Computed values

gaseous Mn2(C8H20O4Sb)4, from the P-1 crystal, 1 f.u. per primitive cell by r2SCAN on an unrelaxed geometry taken from a crystal → energy of the S = 5 state relative to the broken-symmetry S = 0 state 0.0 kJ/mol, energy of the S = 4 state relative to the broken-symmetry S = 0 state 171 kJ/mol, energy of the broken-symmetry S = 2 state relative to the broken-symmetry S = 0 state 210.0 kJ/mol, energy of the S = 3 state relative to the broken-symmetry S = 0 state 344 kJ/mol, energy of the S = 1 state relative to the broken-symmetry S = 0 state 423 kJ/mol, energy of the S = 0 state relative to the broken-symmetry S = 0 state 702 kJ/mol